[DFT (PBEsol)] Li2MgPb (space group P6_3/mmc, No. 194): formation energy from the elements = -0.26 eV per atom
[PET-OMat-S (machine-learned potential)] Pd6AlBBi (space group P-6, No. 174): formation energy from the elements = -0.38 eV per atom